Calculated properties

Q: What does HSE06 at r2SCAN's lattice give for the (Hᵢ + N_P) complex in indium phosphide (InP) (C3v-symmetric defect, net charge +1)?
A: The defect bond length d_H-N from a single-k-point calculation in the 64-site supercell is 1.023 angstrom.